adsorbed H atom on the bare (0001) surface of cobalt, areal density of adsorbates: 1.19 nm⁻² | RPBE | minimum H-Co distance between adsorbate H and surface Co 1.76 Å